Computed values

Q: What does PBEsol give for the Ga1 Mg1 Ni1 Sr1 (11-20) surface (space group R3m) (slab thickness = 4.2 Å) (remark: doubtful)?
A: The density of states within about 0.2 eV of the Fermi energy is 0.872 states/eV per atom.

Task: estimate the HISS result for the Ca1 Ru1 Sn1 (100) surface (space group P4/nmm) (slab thickness = 9.0 Å).
Answer: density of states within about 0.2 eV of the Fermi energy 0.271 states/eV per atom